DFT results

At the r²SCAN+rVV10 with HSE06 band edges level, a cubic Y3Al5O12(110)/rhombohedral NaHF2(01-12) heterostructure shows a valence offset (film less substrate) of 4.01 eV and a conduction offset (film less substrate) of 0.84 eV.
At the r²SCAN+rVV10 with HSE06 band edges level, an orthorhombic In4Se3(100)/cubic SrTiO3(100) heterostructure shows a valence offset (film less substrate) of 2.08 eV and a conduction offset (film less substrate) of -0.63 eV.